rev-vdW-DF2 run on Si(100)-(2×1) with 0.5 ML OH and 0.5 ML H (one of each on every dimer, OH all on one side of the row), band of the Si-O stretch of OH bonded to Si (2 modes per cell) at the reacting site before the step O-H* + MoO2Cl2 → O-MoO2Cl* + HCl, A_cell = 1.2 nm² finished: mean bond length ⟨r⟩ of the stretching bonds = 1.685 Å
r²SCAN+rVV10 run on α-cristobalite SiO2(101) surface with 4.9 single silanol groups per nm², band of the O-H stretch of hydrogen-bonded OH bonded to Si (one mode per cell) at the reacting site before the step O-MoCl3(OH)* + H2O → O-MoCl2(OH)2* + HCl (earlier: MoCl5 binds at O-H and loses Cl as HCl, then H2O replaces the grafted group's Cl with OH, releasing HCl), A_cell = 1.6 nm² finished: mean bond length ⟨r⟩ of the stretching bonds = 0.969 Å, bond-parallel Cartesian force constant k∥ between the two bonded atoms = 45.8 eV/Å², H-bond contact distance between H and O = 1.99 Å